Calculated properties

Calculations on an O atom (bonded to 1 Ga and 2 Zn at 1.82 to 1.91 Å) in amorphous InGaZnO4 of low density (5.53 g/cm³) (defect-free, quenched sample 2) with HSE06 on r2SCAN geometries (remark: such values missed their lab check; a learned potential made the glass) yield a ¹⁷O C_Q of 5.52 MHz.